With r2SCAN, we obtain for an interstitial fluorine impurity at the (101) twin plane of NiSi (MnP prototype) (solute concentration per unit boundary area: 0.99 nm⁻²) (remark: not checked against measurements; a lower structure may exist) a segregation energy from the same sort of site in bulk NiSi (negative if bound) at the most stable site of -2.00 eV.